Calculated properties

Co2MnSi(211) (Fm-3m) with a TiAl3(001) (I4/mmm) overlayer, coincidence cell 3 was studied in r²SCAN+rVV10, where its work of separation equals 4.06 J/m² and its shortest distance across equals 2.26 Å.
CuPd(110) on MgWO4(010) (wolframite structure) was studied in r²SCAN+rVV10, where its spacing equals 2.24 Å.
Ni(111) on fluorite-structured BaF2(111) was studied in r²SCAN+rVV10 with HSE06 band edges, where its electron barrier equals 3.50 eV.
P63/mmc Nb4AlC3(0001) on Fm-3m SrCl2(111) was studied in r²SCAN+rVV10 with HSE06 band edges (remark: this method failed a lab check: a barrier's change between two metals on one substrate), where its electron barrier equals 1.99 eV and its hole barrier equals 4.65 eV.
CrGeTe3(0001) (R-3) deposited on InGaO3(0001) (P6_3/mmc) was studied in r²SCAN+rVV10 with HSE06 band edges, where its valence offset (film less substrate) equals 2.74 eV.
TaON(100) (P2_1/c) with a CuBS2(101) (I-42d) overlayer was studied in r²SCAN+rVV10, where its work of separation equals 0.615 J/m², its shortest distance across equals 1.92 Å and its interface dipole equals -0.155 eV.
NiSi(001) (Pnma) with a Cu3Al(100) (Pmmn) overlayer was studied in r²SCAN+rVV10, where its work of separation equals 2.89 J/m², its shortest distance across equals 2.23 Å and its contact potential equals 0.336 eV.
Cu(100) (Fm-3m) with a TaGe2(0001) (P6_222) overlayer, coincidence cell 3 was studied in r²SCAN+rVV10, where its work of separation equals 3.22 J/m², its shortest distance across equals 2.42 Å and its contact potential equals -0.0827 eV.
SnO2(100) (P4_2/mnm) with a BaHBr(001) (P4/nmm) overlayer was studied in r²SCAN+rVV10, where its work of separation equals 0.291 J/m², its shortest distance across equals 3.05 Å and its interface dipole equals -0.502 eV.
Within HSE06+SOC, the interface of In0.1875Al0.625Ga0.1875As with GaAs0.9375P0.0625 (substrate: GaAs(001)) is found to have an electron barrier from the first layer into the second of -0.213 eV, a hole barrier from the first layer into the second of -0.264 eV, a computed first layer's gap of 1.83 eV and a computed second layer's gap of 1.35 eV.
Within r²SCAN+rVV10, Hg2GeSe4(001) (I-4) with a CuAlO2(10-10) (P6_3/mmc) overlayer is found to have a work of separation of 0.401 J/m², a shortest distance across of 2.79 Å and an interface dipole of -0.395 eV.
SrZnF4(112) (I4_1/a) with a La2SiO5(100) (P2_1/c) overlayer was studied in r²SCAN+rVV10, where its work of separation equals 1.30 J/m², its shortest distance across equals 2.41 Å and its interface dipole equals -0.665 eV.
the a-B0.9Ti0.1O1.55/GaN insulator-semiconductor interface was studied in r2SCAN (remark: a learned potential made the glass), where its insulator density equals 1.67 g/cm³ and its insulator's optical permittivity equals 2.12.
Within r²SCAN+rVV10, SrAgP(10-14) (P6_3/mmc) with an InTe(100) (Fm-3m) overlayer, coincidence cell 2 (remark: this method failed a lab check: work of separation) is found to have a work of separation of 0.946 J/m².
Within r²SCAN+rVV10, Fm-3m Pt(111) on P63/mmc Nb2AlC(0001) is found to have a work of separation of 6.01 J/m², a shortest distance across of 2.53 Å and a contact potential of 1.03 eV.
Within r²SCAN+rVV10 with HSE06 band edges, MoO3(100) (Pnma) deposited on YCuO2(10-10) (P6_3/mmc) is found to have a valence offset (film less substrate) of -2.19 eV and a conduction offset (film less substrate) of -2.91 eV.
the interface of β-In0.25Ga1.75O3 with β-Al0.5In0.5GaO3 (substrate: β-Ga2O3(010)) was studied in a dielectric-dependent hybrid+SOC (remark: this method failed a lab check: barrier for holes), where its hole barrier from the first layer into the second equals -0.257 eV.
Within r²SCAN with HSE06 band edges, a Na contact to CdSe(000-1) (remark: this method failed a lab check: a barrier's change between two contacts on one III–V crystal; this method failed a lab check: a barrier's change between two nitrides or other such compounds on Si or Ge) is found to have an electron barrier of -0.482 eV and a hole barrier of 1.90 eV.
Within r²SCAN+rVV10, AsCa3I3 (space group I4_132, No. 214) is found to have a density of 4.04 g/cm³, an energy above competing phases of -20 meV/atom and a cohesive energy of 3.77 eV/atom.
Within r²SCAN+rVV10, NdOCl(001) (P4/nmm) with a GaSb(100) (F-43m) overlayer is found to have a work of separation of 0.193 J/m², a shortest distance across of 3.11 Å and an interface dipole of 0.211 eV.
Sr3SiO(010) (Pnma) with a Ta(100) (Im-3m) overlayer was studied in r²SCAN+rVV10 (remark: this method failed a lab check: work of separation), where its work of separation equals 1.53 J/m².
IrV in contact with a-ZrO2 was studied in r2SCAN (remark: a learned potential made the glass; this method failed a lab check: effective work function on HfO₂), where its effective work function equals 4.32 eV.
Fm-3m HfO2(110) on Pnma MoO3(100) was studied in r²SCAN+rVV10, where its work of separation equals 0.688 J/m², its shortest distance across equals 2.21 Å and its interface dipole equals -0.590 eV.
Pr2O2Te(103) (I4/mmm) with an Al(100) (Fm-3m) overlayer, coincidence cell 2 was studied in r²SCAN+rVV10, where its shortest distance across equals 1.81 Å and its interface dipole equals 1.26 eV.
O4Sc4Se3 (space group Amm2, No. 38) was studied in r2SCAN, where its volume equals 15.3 Å³ per atom.
Within r2SCAN, Al2Ta (space group Pnma, No. 62) is found to have a bulk modulus of 150 GPa.
Within r²SCAN+rVV10, KErTe2(0001) (R-3m) with a Na(110) (Im-3m) overlayer, coincidence cell 2 is found to have a shortest distance across of 3.01 Å and an interface dipole of 1.75 eV.
beta-gallium(III) oxide was studied in an estimate of the branch point (r²SCAN), where its height of the branch point above the valence-band top equals 3.12 eV.
Nb(110) on fluorite-structured BaF2(111) was studied in r²SCAN+rVV10 (remark: this method failed a lab check: a work of adhesion's change between two substrates), where its work of separation equals 0.650 J/m², its work of adhesion (at most twice the metal's surface energy) equals 0.651 J/m² and its contact angle equals 138 degrees.
Within r²SCAN+rVV10, Ba2SnO4(001) (I4/mmm) with a V2AlC(0001) (P6_3/mmc) overlayer is found to have a shortest distance across of 1.97 Å and an interface dipole of 3.99 eV.
PbO(100) (Pbcm) with a MgF2(101) (P4_2/mnm) overlayer was studied in r²SCAN+rVV10, where its work of separation equals 0.271 J/m², its shortest distance across equals 3.16 Å and its interface dipole equals -0.0542 eV.
La3Si in contact with a-HfO2 was studied in r2SCAN (remark: a learned potential made the glass; this method failed a lab check: effective work function on HfO₂), where its effective work function equals 3.24 eV.